First-principles data

According to r2SCAN+rVV10//rev-vdW-DF2, SiH3SiH2 on the (110) surface of molybdenum precovered with 2.9 (CH3)3CN species per nm² (1.75 nm² cell) (remark: the same calculation in rev-vdW-DF2 missed its lab check on clean surfaces; an adsorbed state may be short-lived; the clean surface's cell may differ in width) has a ΔΔE_ads vs. clean surface (positive = weaker binding) of 0.08 eV.
According to rev-vdW-DF2, Ir(MeCp)(cod) adsorbed on Ir(111) precovered with 0.6 (MeCp) per nm² (1.61 nm² cell, cod: 1,5-cyclooctadiene) (remark: this method missed its lab check on clean surfaces; it binds differently on the clean surface) has a ΔΔE_ads vs. clean surface (positive = weaker binding) of 0.14 eV.
At the optB88-vdW//rev-vdW-DF2 level, NH3 adsorbed on Ru(0001) precovered with 0.6 cymene per nm² (1.59 nm² cell, cymene: p-cymene) (remark: the same calculation in rev-vdW-DF2 missed its lab check on clean surfaces; the clean surface's cell may differ in width) shows a ΔΔE_ads vs. clean surface (positive = weaker binding) of 0.15 eV.
At the optB88-vdW//rev-vdW-DF2 level, H2 adsorbed on Al/Ni-terminated NiAl(110) precovered with 7.5 Cl per nm² (0.94 nm² cell) (remark: the same calculation in rev-vdW-DF2 missed its lab check on clean surfaces; it binds differently on the clean surface) shows a ΔΔE_ads vs. clean surface (positive = weaker binding) of -0.06 eV.
At the RPBE//rev-vdW-DF2 level, HCl adsorbed on the O-precovered Al-terminated θ-CuAl2(001) surface (13.7 O atoms/nm²) (1.46 nm² cell) (remark: the same calculation in rev-vdW-DF2 missed its lab check on clean surfaces; the surface itself rearranges; the layer rearranges into a lower form than its reference; an adsorbed state may be short-lived; the layer has a lower arrangement that the search missed; may include a further rebuilding of the surface; it binds differently on the clean surface) shows a ΔΔE_ads vs. clean surface (positive = weaker binding) of 0.80 eV.
At the rev-vdW-DF2 level, atomic C adsorbed on Al/Sc-terminated Al3Sc(111) precovered with 13.8 Al per nm² (1.16 nm² cell) (remark: this method missed its lab check on clean surfaces; an adsorbed atom has sunk below the surface) shows a ΔΔE_ads vs. clean surface (positive = weaker binding) of 0.00 eV.
According to r2SCAN+rVV10//rev-vdW-DF2, Co(tmeda)Cl2 adsorbed on Co/Si-terminated CoSi(100) precovered with 14.1 Si per nm² (1.56 nm² cell, tmeda: tetramethylethylenediamine) (remark: the same calculation in rev-vdW-DF2 missed its lab check on clean surfaces; the surface itself rearranges; an adsorbed state may be short-lived; the energy of spin polarization is rev-vdW-DF2's; the slab's lower magnetic state isn't used; it binds differently on the clean surface) has a ΔΔE_ads vs. clean surface (positive = weaker binding) of 1.74 eV.
At the r2SCAN+rVV10//rev-vdW-DF2 level, Al(CH3)3 on the (111) surface of rhodium precovered with 7.0 CH3 species per nm² (1.01 nm² cell) (remark: the same calculation in rev-vdW-DF2 missed its lab check on clean surfaces; the slab's lower magnetic state isn't used; it binds differently on the clean surface) shows a ΔΔE_ads vs. clean surface (positive = weaker binding) of 2.15 eV.
According to optB88-vdW//rev-vdW-DF2, SiH3Cl adsorbed on Si-terminated NiSi2(111) precovered with 3.3 (EtCp) per nm² (1.54 nm² cell) (remark: the same calculation in rev-vdW-DF2 missed its lab check on clean surfaces; the layer has a lower arrangement that the search missed; the search may have missed a lower arrangement of the layer; the clean surface's cell may differ in width) has a ΔΔE_ads vs. clean surface (positive = weaker binding) of -0.08 eV.
At the RPBE//rev-vdW-DF2 level, atomic Si adsorbed on Si-terminated C54-TiSi2(111) precovered with 8.8 Si per nm² (1.36 nm² cell) (remark: the same calculation in rev-vdW-DF2 missed its lab check on clean surfaces; the surface itself rearranges) shows a ΔΔE_ads vs. clean surface (positive = weaker binding) of 0.37 eV.